According to HSE06@PBE, a nanosheet of hexagonal GaTe (1-layer) has an electron affinity χ of 3.57 eV.
At the DFT (LDA) level, a (11-20)-oriented surface of Al4AsP2Sb (R3m) (8.1 Å thick) shows an electron affinity χ of 4.45 eV.
At the DFT (LDA) level, a (100)-oriented surface of AlAs3Ga2 (I-4m2) (4.1 Å thick) shows an electron affinity χ of 3.78 eV.
According to DFT-PBE, a (010)-oriented surface of ordered Sc0.5Al0.5N (Cm) (5.1 Å thick) has an electron affinity χ of 2.41 eV.
According to rVV10, a (11-20)-oriented surface of PbSSeSn (R3m) (6.3 Å thick) has an electron affinity χ of 4.14 eV.
At the DFT (LDA) level, a (10-10)-oriented surface of 2H-CuGaO2 (P63/mmc) (10.2 Å thick) shows an electron affinity χ of 4.49 eV.
According to HSE06@PBE, a thin (100)-oriented layer of BaClH (~9 Å thick, outermost Ba replaced by Sr) has an electron affinity χ of 1.22 eV.
At the PBE+D3(BJ) level, a nanosheet of BiSb3Se4Te2 (Pm) (1-layer) shows an electron affinity χ of 4.62 eV.